Computed values

1. Ni4Au (R-3m): PBEsol+SOC density of states N(E) averaged over approximately EF ± 0.2 eV 1.587 states/eV per atom, maximum spin magnetic moment on a single atom 0.656 μ_B, max. abs. orbital moment on a single atom 0.060 μ_B
2. rhombohedral PtPdCl₆ (R-3): rev-vdW-DF2 density of states N(E) averaged over approximately EF ± 0.2 eV 0.885 states/eV per atom
3. trigonal Ge₂PtS₂Te (P3m1): DFT-HSE06 density of states N(E) averaged over approximately EF ± 0.2 eV 0.521 states/eV per atom
4. α-Ta, biaxial ε∥ = -0.5%, (111) plane: MS-B86bl density of states N(E) averaged over approximately EF ± 0.2 eV 1.321 states/eV per atom, mean Fermi speed 6.116 10⁵ m/s, free-carrier plasma energy averaged over all directions 9.164 eV, free-carrier plasma energy in the ab plane 9.167 eV, unscreened plasma frequency along c 9.159 eV, bulk resistivity × MFP, directional mean 4.125 10⁻¹⁶ Ω m²; vs experimental value: unstrained Ta (Im-3m): plasma energy 6.2 eV
5. tetragonal AuNiTi₂ (P4mm), biaxial ε∥ = +2.4%, (100) plane: DFT-HSE06 density of states N(E) averaged over approximately EF ± 0.2 eV 0.494 states/eV per atom, mean Fermi speed 4.225 10⁵ m/s, E_strain 10.51 meV atom⁻¹, half-trace of the in-plane stress tensor (compression negative) 4.639 GPa
6. trigonal VTe₂ (P-3m1): DFT (LDA) density of states N(E) averaged over approximately EF ± 0.2 eV 0.844 states/eV per atom, mean Fermi speed 3.044 10⁵ m/s, maximum spin magnetic moment on a single atom 0.000 μ_B, spin polarization ratio near the Fermi energy -0.13 %
7. A15 Nb3Sn (Pm-3n), -2% uniaxial strain along [111]: DFT (LDA) density of states N(E) averaged over approximately EF ± 0.2 eV 1.384 states/eV per atom
8. hexagonal HfScN₂ (P6₃/mmc): HSE12s+SOC density of states N(E) averaged over approximately EF ± 0.2 eV 0.224 states/eV per atom